LAK on r2SCAN geometries predicts that an O atom (bonded to 2 In and 1 Ga; 2.74 Å from the defect) at two interstitial H from a split H2 (charge 0; as one H on metal and a hydroxyl; the metals nearest to either H are In at 1.9 Å, In at 2.0 Å, In at 2.5 Å, In at 2.6 Å and In at 2.7 Å) in amorphous oxide with a metal composition of In:Ga:Zn = 10:1:1 (remark: such values missed their lab check; a learned potential made the glass) has a ¹⁷O quadrupole coupling constant (C_Q) of 4.44 MHz.

HSE06 on r2SCAN geometries predicts that an O atom (bonded to 2 In and 1 Zn at 1.92 to 2.12 Å) in amorphous oxide with a metal composition of In:Ga:Zn = 3:2:1 (pristine, quenched model 3) (remark: such values missed their lab check; a learned potential made the glass) has a ¹⁷O quadrupole coupling constant (C_Q) of 3.59 MHz.

LAK on r2SCAN geometries gives an O atom (bonded to 1 In and 2 Zn; 3.09 Å from the defect) at interstitial H (charge -1; as a hydroxyl; nearest metals Zn at 2.5 Å, In at 2.7 Å, In at 2.8 Å, In at 3.0 Å and Zn at 3.1 Å) in amorphous oxide with a metal composition of In:Ga:Zn = 2:1:2 (remark: such values missed their lab check; a learned potential made the glass; metals trap two of the electrons, and in HSE06 such forms are almost never as stable as charge +1; includes a lasting rearrangement of the glass) a ¹⁷O quadrupole coupling constant (C_Q) of 5.02 MHz.

HSE06 on r2SCAN geometries predicts that an O atom (bonded to 4 In at 2.13 to 2.32 Å) (the lower in coupling of 2 such) in a-InGaO (In:Ga = 2:1) (pristine, quenched model 3) (remark: such values missed their lab check; a learned potential made the glass) has a ¹⁷O quadrupole coupling constant (C_Q) of 2.20 MHz.

r2SCAN predicts that an O atom (bonded to 2 Ga and 1 Zn; 2.20 Å from the defect) at an O vacancy (charge 0; the missing O was bonded to 3 Ga; nearest metals Ga at 1.6 Å, Ga at 1.7 Å, Ga at 2.1 Å, Zn at 2.8 Å and Ga at 3.0 Å) in a-GaZnO (Ga:Zn = 5:1) (remark: such values missed their lab check; a learned potential made the glass) has a ¹⁷O quadrupole coupling constant (C_Q) of 4.60 MHz and a quadrupolar asymmetry parameter ηQ of 0.57.

r2SCAN predicts that an O atom (bonded to 2 In and 2 Zn; 2.85 Å from the defect) at an O vacancy (charge 0; the missing O was bonded to 4 Zn; nearest metals Zn at 1.6 Å, Zn at 1.7 Å, Zn at 1.8 Å, Zn at 2.5 Å and In at 3.0 Å) in a-InZnO (In:Zn = 1:5) (remark: such values missed their lab check; a learned potential made the glass; it may ionize in a larger cell) has a ¹⁷O quadrupole coupling constant (C_Q) of 2.74 MHz and a quadrupolar asymmetry parameter ηQ of 0.80.

LAK on r2SCAN geometries predicts that an O atom (of a hydroxyl; neighbours Zn at 1.96 Å (which has 4 O), Zn at 2.02 Å (4 O), Zn at 2.27 Å (4 O); H at 0.990 Å; 0.99 Å from the defect) at interstitial H (charge +1; as a hydroxyl; nearest metals Zn at 2.3 Å, Zn at 2.5 Å, Ga at 2.6 Å, Zn at 2.8 Å and Ga at 2.9 Å) in amorphous Ga-Zn oxide (Ga:Zn = 1:2) (remark: such values missed their lab check; a learned potential made the glass; includes a lasting rearrangement of the glass) has a ¹⁷O quadrupole coupling constant (C_Q) of -4.50 MHz and a quadrupolar asymmetry parameter ηQ of 0.17.

HSE06 on r2SCAN geometries predicts that an O atom (neighbours Ga at 1.85 Å (which has 4 O), Ga at 1.89 Å (4 O), Ga at 2.07 Å (5 O); 2.68 Å from the defect) at interstitial H (charge -1; as H on metal; nearest metals Ga at 1.6 Å, Ga at 2.3 Å, Ga at 3.0 Å, Ga at 3.1 Å and Ga at 3.2 Å) in amorphous Ga2O3 (a-Ga2O3) (remark: such values missed their lab check; a learned potential made the glass; usually not the lowest form at this charge) has a ¹⁷O quadrupole coupling constant (C_Q) of 5.96 MHz and a quadrupolar asymmetry parameter ηQ of 0.36.

r2SCAN predicts that an O atom (bonded to 2 In and 1 Zn; 2.27 Å from the defect) at interstitial H (charge -1; as a hydroxyl; nearest metals Zn at 2.6 Å, In at 2.6 Å, In at 2.7 Å, In at 2.8 Å and In at 2.8 Å) in a-InZnO (In:Zn = 5:1) (remark: such values missed their lab check; a learned potential made the glass; it may ionize in a larger cell; metals trap two of the electrons, and in HSE06 such forms are almost never as stable as charge +1; includes a lasting rearrangement of the glass) has a ¹⁷O quadrupole coupling constant (C_Q) of 2.42 MHz and a quadrupolar asymmetry parameter ηQ of 0.53.

HSE06 on r2SCAN geometries gives an O atom (bonded to 2 Ga and 1 Zn; 3.90 Å from the defect) at interstitial H (charge -1; as H on metal; nearest metals Ga at 1.7 Å, Zn at 1.8 Å, Ga at 2.2 Å, Zn at 3.0 Å and Ga at 3.1 Å) in a-GaZnO (Ga:Zn = 2:1) (remark: such values missed their lab check; a learned potential made the glass; usually not the lowest form at this charge; the sign means little, as η is near 1) a ¹⁷O quadrupole coupling constant (C_Q) of -4.72 MHz.

HSE06 on r2SCAN geometries gives an O atom (bonded to 1 Ga and 2 Zn; 3.36 Å from the defect) at an O vacancy holding one H (charge +1; as H on metal; the missing O was bonded to 2 Ga and 1 Zn; nearest metals Ga at 1.8 Å, Zn at 2.1 Å, Ga at 2.8 Å, Zn at 2.9 Å and Ga at 3.2 Å) in a-GaZnO (Ga:Zn = 1:1) (remark: such values missed their lab check; a learned potential made the glass) a ¹⁷O quadrupole coupling constant (C_Q) of 5.55 MHz.

r2SCAN predicts that an O atom (bonded to 3 In and 1 Zn; 3.09 Å from the defect) at interstitial H (charge -1; as H on metal; nearest metals In at 1.9 Å, In at 2.0 Å, Zn at 2.9 Å, In at 3.1 Å and In at 3.1 Å) in a-InZnO (In:Zn = 2:1) (remark: such values missed their lab check; a learned potential made the glass; usually not the lowest form at this charge) has a ¹⁷O quadrupole coupling constant (C_Q) of -2.04 MHz and a quadrupolar asymmetry parameter ηQ of 0.17.

HSE06 on r2SCAN geometries predicts that an O atom (bonded to 3 In at 2.11 to 2.14 Å) in a-InGaO (In:Ga = 3:1) (pristine, quenched model 5) (remark: such values missed their lab check; a learned potential made the glass) has a ¹⁷O quadrupole coupling constant (C_Q) of 4.46 MHz.

r2SCAN gives an O atom (bonded to 1 In, 1 Ga and 2 Zn at 1.90 to 2.11 Å) in amorphous oxide with a metal composition of In:Ga:Zn = 2:3:1 (pristine, quenched model 4) (remark: such values missed their lab check; a learned potential made the glass) a ¹⁷O quadrupole coupling constant (C_Q) of -1.95 MHz and a quadrupolar asymmetry parameter ηQ of 0.82.

r2SCAN gives an O atom (bonded to 2 In, 1 Ga and 1 Zn; to 1 In, 1 Ga and 1 Zn without the defect; 3.95 Å from the defect) at an O vacancy (charge +2; the missing O was bonded to 2 In and 1 Ga; nearest metals Ga at 2.3 Å, In at 2.5 Å, Zn at 2.6 Å, In at 2.9 Å and Zn at 3.2 Å) in InGaZnO4 (amorphous, quench rate = 3 K/ps) (remark: such values missed their lab check; a learned potential made the glass; includes a lasting rearrangement of the glass) a ¹⁷O quadrupole coupling constant (C_Q) of -2.15 MHz and a quadrupolar asymmetry parameter ηQ of 0.78.

r2SCAN gives an O atom (bonded to 1 In, 1 Ga and 2 Zn; 3.49 Å from the defect) at an O vacancy (charge 0; the missing O was bonded to 4 Zn; nearest metals Zn at 1.6 Å, Zn at 1.6 Å, Zn at 1.7 Å, Zn at 2.1 Å and Ga at 3.5 Å) in amorphous oxide with a metal composition of In:Ga:Zn = 5:1:6 (remark: such values missed their lab check; a learned potential made the glass) a ¹⁷O quadrupole coupling constant (C_Q) of 2.08 MHz and a quadrupolar asymmetry parameter ηQ of 0.81.

HSE06 on r2SCAN geometries predicts that an O atom (bonded to 3 Ga; 2.68 Å from the defect) at interstitial H (charge -1; as H on metal; nearest metals Ga at 1.5 Å, In at 2.2 Å, Ga at 2.7 Å, Ga at 3.1 Å and Ga at 3.2 Å) in a-InGaO (In:Ga = 1:5) (remark: such values missed their lab check; a learned potential made the glass; usually not the lowest form at this charge) has a ¹⁷O quadrupole coupling constant (C_Q) of 5.35 MHz.

LAK on r2SCAN geometries predicts that an O atom (neighbours Ga at 1.83 Å (which has 4 O), In at 2.09 Å (6 O), In at 2.27 Å (6 O); 2.55 Å from the defect) at an O vacancy with one H 2.1 Å away (charge -1; as H on metal; the missing O was bonded to 1 In and 3 Zn; the metals nearest to the vacant site are Zn at 1.6 Å, Zn at 1.9 Å, In at 2.0 Å, Zn at 2.7 Å and Zn at 3.3 Å) in amorphous In-Ga-Zn oxide (In:Ga:Zn = 3:1:1) (remark: such values missed their lab check; a learned potential made the glass; it may ionize in a larger cell; metals trap two of the electrons, and in HSE06 such forms are almost never as stable as charge +1) has a ¹⁷O quadrupole coupling constant (C_Q) of 3.29 MHz and a quadrupolar asymmetry parameter ηQ of 0.80.

LAK on r2SCAN geometries gives an O atom (bonded to 1 Ga and 2 Zn; 3.46 Å from the defect) at an O vacancy holding two H (charge 0; as two H on metals; the missing O was bonded to 4 Zn; nearest metals Zn at 1.8 Å, Zn at 2.1 Å, Zn at 2.4 Å, Zn at 2.8 Å and Ga at 3.4 Å) in amorphous In-Ga-Zn oxide (In:Ga:Zn = 1:3:6) (remark: such values missed their lab check; a learned potential made the glass) a ¹⁷O quadrupole coupling constant (C_Q) of 4.69 MHz.

LAK on r2SCAN geometries predicts that an O atom (bonded to 2 In and 2 Ga; 3.37 Å from the defect) at interstitial H (charge +1; as a hydroxyl; nearest metals Ga at 2.3 Å, In at 2.6 Å, In at 2.6 Å, Ga at 2.7 Å and Ga at 2.7 Å) in a-InGaO (In:Ga = 1:2) (remark: such values missed their lab check; a learned potential made the glass) has a ¹⁷O quadrupole coupling constant (C_Q) of 2.65 MHz.

LAK on r2SCAN geometries gives an O atom (bonded to 1 In, 1 Ga and 1 Zn; 2.98 Å from the defect) at an O vacancy holding one H (charge -1; as H on metal; the missing O was bonded to 1 In, 1 Ga and 1 Zn; nearest metals Ga at 1.5 Å, In at 1.8 Å, Zn at 2.3 Å, In at 3.4 Å and Ga at 3.6 Å) in amorphous oxide with a metal composition of In:Ga:Zn = 1:4:1 (remark: such values missed their lab check; a learned potential made the glass; metals trap two of the electrons, and in HSE06 such forms are almost never as stable as charge +1) a ¹⁷O quadrupole coupling constant (C_Q) of 4.43 MHz.

r2SCAN gives an O atom (bonded to 3 In and 1 Ga at 1.93 to 2.28 Å) in amorphous oxide with a metal composition of In:Ga:Zn = 4:1:1 (pristine, quenched model 6) (remark: such values missed their lab check; a learned potential made the glass; the sign means little, as η is near 1) a ¹⁷O quadrupole coupling constant (C_Q) of 2.24 MHz and a quadrupolar asymmetry parameter ηQ of 0.98.

LAK on r2SCAN geometries gives an O atom (bonded to 1 In, 1 Ga and 2 Zn; 3.17 Å from the defect) at an O vacancy holding one H (charge -1; as H on metal; the missing O was bonded to 2 In and 2 Zn; nearest metals Zn at 1.9 Å, In at 2.1 Å, Zn at 2.7 Å, In at 3.0 Å and Ga at 3.2 Å) in amorphous In-Ga-Zn oxide (In:Ga:Zn = 1:1:2) (remark: such values missed their lab check; a learned potential made the glass; metals trap two of the electrons, and in HSE06 such forms are almost never as stable as charge +1) a ¹⁷O quadrupole coupling constant (C_Q) of -3.86 MHz.

r2SCAN predicts that an O atom (bonded to 2 In and 1 Ga at 1.83 to 2.17 Å) in a-InGaO (In:Ga = 1:1) (pristine, quenched model 7) (remark: such values missed their lab check; a learned potential made the glass; the sign means little, as η is near 1) has a ¹⁷O quadrupole coupling constant (C_Q) of 4.43 MHz and a quadrupolar asymmetry parameter ηQ of 0.93.

r2SCAN gives an O atom (bonded to 1 In and 3 Zn at 1.95 to 2.29 Å) in amorphous oxide with a metal composition of In:Ga:Zn = 1:1:4 (pristine, quenched model 5) (remark: such values missed their lab check; a learned potential made the glass) a ¹⁷O quadrupole coupling constant (C_Q) of -2.72 MHz and a quadrupolar asymmetry parameter ηQ of 0.22.

LAK on r2SCAN geometries gives an O atom (bonded to 2 In and 2 Zn; 3.04 Å from the defect) at an O vacancy (charge 0; the missing O was bonded to 2 In and 2 Zn; nearest metals Zn at 1.4 Å, In at 1.8 Å, Zn at 1.9 Å, In at 2.5 Å and In at 3.5 Å) in amorphous oxide with a metal composition of In:Ga:Zn = 2:1:3 (remark: such values missed their lab check; a learned potential made the glass) a ¹⁷O quadrupole coupling constant (C_Q) of 3.01 MHz.

r2SCAN gives an O atom (of a hydroxyl; neighbours Zn at 2.15 Å (which has 4 O), In at 2.22 Å (6 O), Zn at 2.33 Å (5 O); H at 0.968 Å; 0.97 Å from the defect) at interstitial H (charge -1; as a hydroxyl; nearest metals Zn at 2.5 Å, Zn at 2.8 Å, In at 2.8 Å, In at 2.8 Å and Zn at 2.8 Å) in amorphous oxide with a metal composition of In:Ga:Zn = 5:1:3 (remark: such values missed their lab check; a learned potential made the glass; it may ionize in a larger cell; metals trap two of the electrons, and in HSE06 such forms are almost never as stable as charge +1; includes a lasting rearrangement of the glass) a ¹⁷O quadrupole coupling constant (C_Q) of -7.12 MHz and a quadrupolar asymmetry parameter ηQ of 0.04.

HSE06 on r2SCAN geometries gives an O atom (bonded to 4 Zn; 3.29 Å from the defect) at an O vacancy holding one H (charge -1; as H on metal; the missing O was bonded to 2 In and 2 Zn; nearest metals Zn at 1.9 Å, In at 2.1 Å, In at 2.3 Å, Zn at 2.7 Å and Zn at 3.2 Å) in a-InZnO (In:Zn = 1:2) (remark: such values missed their lab check; a learned potential made the glass; it may ionize in a larger cell; metals trap two of the electrons, and in HSE06 such forms are almost never as stable as charge +1) a ¹⁷O quadrupole coupling constant (C_Q) of 1.81 MHz.

LAK on r2SCAN geometries predicts that an O atom (bonded to 2 In and 2 Zn; 3.27 Å from the defect) (the lower in coupling of 2 such) at an O vacancy with one H 4.2 Å away (charge +1; as H on metal; the missing O was bonded to 3 In and 1 Zn; the metals nearest to the vacant site are In at 2.0 Å, In at 2.3 Å, In at 2.5 Å, Zn at 2.6 Å and Zn at 2.6 Å) in a-InZnO (In:Zn = 1:1) (remark: such values missed their lab check; a learned potential made the glass; the sign means little, as η is near 1) has a ¹⁷O quadrupole coupling constant (C_Q) of 1.67 MHz.

LAK on r2SCAN geometries gives an O atom (neighbours Ga at 1.80 Å (which has 4 O), Ga at 1.89 Å (5 O), In at 2.13 Å (6 O); 3.46 Å from the defect) at an O vacancy holding one H (charge +1; as H on metal; the missing O was bonded to 1 In, 2 Ga and 1 Zn; nearest metals Ga at 1.8 Å, Zn at 1.8 Å, In at 2.2 Å, Ga at 2.9 Å and In at 3.7 Å) in amorphous oxide with a metal composition of In:Ga:Zn = 2:1:1 (remark: such values missed their lab check; a learned potential made the glass) a ¹⁷O quadrupole coupling constant (C_Q) of 4.10 MHz and a quadrupolar asymmetry parameter ηQ of 0.61.

HSE06 on r2SCAN geometries predicts that an O atom (bonded to 1 In, 2 Ga and 1 Zn; to 1 In and 2 Ga without the defect; 1.97 Å from the defect) at an O vacancy with one H 3.9 Å away (charge -1; as H on metal; the missing O was bonded to 1 In and 2 Ga; the metals nearest to the vacant site are In at 1.4 Å, Ga at 1.7 Å, Zn at 2.2 Å, Ga at 2.8 Å and Zn at 3.6 Å) in amorphous In-Ga-Zn oxide (In:Ga:Zn = 1:2:1) (remark: such values missed their lab check; a learned potential made the glass; metals trap two of the electrons, and in HSE06 such forms are almost never as stable as charge +1) has a ¹⁷O quadrupole coupling constant (C_Q) of 3.63 MHz.

r2SCAN predicts that an O atom (bonded to 4 Zn at 1.93 to 2.03 Å) in amorphous In-Zn oxide (In:Zn = 1:3) (defect-free, quenched sample 6) (remark: such values missed their lab check; a learned potential made the glass) has a ¹⁷O quadrupole coupling constant (C_Q) of -1.99 MHz and a quadrupolar asymmetry parameter ηQ of 0.28.